DFT results

We ran HSE06 on a (001)-oriented film of CoNi2 (about 12 Å thick ({111} on the underlying cubic axes), with Pt for the outermost Ni) and found that its magnetic moment per atom is 1.03 Bohr magnetons per atom.